crystal; space group; method; remark; highest optical phonon frequency at Γ [cm-1]
cubic Sr2FeH6 (strontium iron hydride); Fm-3m; PBEsol; without LO-TO splitting; 1675